{"compound": "HfSeH2", "space_group": "R-3m", "system": "ε_biax = -2% in the (0001) plane", "method": "r2SCAN+D3(BJ)", "energy relative to the unstrained cell [meV/atom]": 8.529, "mean in-plane stress, positive in tension [GPa]": -5.586}
{"compound": "Hf3FeAl4", "space_group": "P4/mmm", "method": "GGA-PBEsol", "density [g/cm³]": 8.818, "mean distance to the nearest neighbour [Å]": 2.762, "lattice constant a [Å]": 2.952, "lattice constant c [Å]": 15.11, "mean distance from the Hf site to its 14 nearest neighbours [Å]": 3.084}
{"compound": "RbK2OCl", "space_group": "P4/mbm", "method": "r²SCAN", "elastic Debye temperature [K]": 232.8}
{"compound": "CaLaZnTaO6", "space_group": "Cm", "method": "r²SCAN", "shear modulus (Hill average) [GPa]": 59.39, "Young's modulus (Hill average) [GPa]": 158.3, "Poisson's ratio (Hill average)": 0.333, "longitudinal speed of sound in a polycrystal [km/s]": 5.840, "transverse speed of sound in a polycrystal [km/s]": 2.924}
{"compound": "GeSc2SeTe3", "space_group": "R3m", "method": "vdW-DF2", "volume [Å³ per atom]": 32.5}
{"compound": "Cs2SeCl4Br2", "space_group": "I4/mmm", "method": "PET-OMat-S+D3(BJ) (machine-learned potential)", "volume [Å³ per atom]": 32.3}
{"compound": "Ca2Cu2In", "space_group": "Immm", "system": "at the lattice parameters of Ba2Cu2In", "method": "GGA-PBEsol", "mean distance to the nearest neighbour [Å]": 2.888, "mean distance from the Ca site to its 15 nearest neighbours [Å]": 3.590}
{"compound": "CaAl3", "space_group": "Fm-3m", "system": "at the lattice parameters of CaMg3", "method": "GGA-PBEsol", "calculated band gap [eV]": 0.00}
{"compound": "LuZrTi2P2", "space_group": "I4mm", "system": "ε_biax = +0.75% in the (001) plane", "method": "r²SCAN", "lowest optical phonon at the zone centre (negative if imaginary) [cm⁻¹]": 126.0}
{"compound": "MoRh", "space_group": "P4/mmm", "method": "optPBE-vdW", "volume [Å³ per atom]": 14.9}
{"compound": "Al2Ga2PAs2Sb", "space_group": "P1", "method": "r2SCAN+rVV10", "mean electron mass [electron masses]": 0.19}
{"compound": "SrAgO2", "space_group": "P4/mmm", "system": "+0.8% uniaxial strain along [001]", "method": "SevenNet-l3i5 (machine-learned potential)", "volume [Å³ per atom]": 15.6}